Task: estimate the DFT-PBE result for purple plague (Al2Au) (-1.6% [001] uniaxial strain).
Answer: density of states within about 0.2 eV of the Fermi level 0.306 states/eV per atom, mean Fermi velocity 10.77 10⁵ m/s, energy relative to the unstrained cell 0.935 meV/atom and uniaxial stress, positive in tension -1.085 GPa

Q: What does DFT-PBE give for Fe2RuNi in P4/mmm (on the lattice of Fe2CoNi)?
A: The density of states within about 0.2 eV of the Fermi level is 1.385 states/eV per atom and the largest spin moment on one atom is 2.518 μB.

Q: What does DFT (LDA) give for CoNiSi2 in Pmn21 (-1% biaxial strain in the (001) plane)?
A: The density of states within about 0.2 eV of the Fermi level is 0.329 states/eV per atom, the energy relative to the unstrained cell is 2.677 meV/atom and the mean in-plane stress, positive in tension is -3.848 GPa.

Q: What does revPBE give for Ni6BSi2 in No. 189?
A: The density of states within about 0.2 eV of the Fermi level is 0.445 states/eV per atom.

Task: estimate the LDA (VWN) result for NbLiNaS2 in No. 156.
Answer: density of states within about 0.2 eV of the Fermi level 0.437 states/eV per atom

Task: estimate the PBE+D3(BJ) result for Ca2P in No. 166.
Answer: density of states within about 0.2 eV of the Fermi level 0.682 states/eV per atom, mean Fermi velocity 2.769 10⁵ m/s, Drude plasma energy (mean over directions) 2.221 eV, Drude plasma energy (in the basal plane) 2.384 eV, Drude plasma energy (along c) 1.854 eV and resistivity times mean free path, ρλ (mean over directions) 31.69 10⁻¹⁶ Ω m²

Task: estimate the DFT-PBEsol result for Pt2SiGe in No. 26.
Answer: density of states within about 0.2 eV of the Fermi level 0.235 states/eV per atom

Task: estimate the DFT-PBE result for rock-salt TaC in Fm-3m.
Answer: density of states within about 0.2 eV of the Fermi level 0.318 states/eV per atom and mean Fermi velocity 9.527 10⁵ m/s

Task: estimate the DFT-PBE result for FeRuBi2O6 in No. 146.
Answer: density of states within about 0.2 eV of the Fermi level 0.729 states/eV per atom and largest spin moment on one atom 3.682 μB

Q: What does DFT-PBEsol give for LaCoO3 in Imma?
A: The density of states within about 0.2 eV of the Fermi level is 0.738 states/eV per atom, the spin polarisation near the Fermi level is -67.35 % and the largest spin moment on one atom is 1.095 μB.

Task: estimate the DFT-PBE result for Nb2TaN3 in No. 8 (ε_biax = +3% in the (001) plane) (remark: doubtful).
Answer: density of states within about 0.2 eV of the Fermi level 0.081 states/eV per atom

Task: estimate the vdW-DF-cx result for Sn2InCu3Ag2 in No. 6.
Answer: density of states within about 0.2 eV of the Fermi level 0.339 states/eV per atom

Q: What does DFT-PBE give for Ni2BaPAs in No. 99 (+1.6% [110] uniaxial strain)?
A: The density of states within about 0.2 eV of the Fermi level is 0.779 states/eV per atom, the spin polarisation near the Fermi level is -41.78 %, the largest spin moment on one atom is 0.200 μB, the energy relative to the unstrained cell is 0.867 meV/atom and the uniaxial stress, positive in tension is 0.932 GPa.

Q: What does DFT-PBE give for HfZrNi2Si4 in Pm?
A: The density of states within about 0.2 eV of the Fermi level is 0.272 states/eV per atom.

Task: estimate the DFT (LDA) result for Mn2Sb2Te5 in No. 164.
Answer: density of states within about 0.2 eV of the Fermi level 0.162 states/eV per atom, spin polarisation near the Fermi level 22.14 % and largest spin moment on one atom 4.624 μB

Task: estimate the DFT-PBEsol result for ZrVCN in No. 160.
Answer: density of states within about 0.2 eV of the Fermi level 0.436 states/eV per atom and mean Fermi velocity 4.103 10⁵ m/s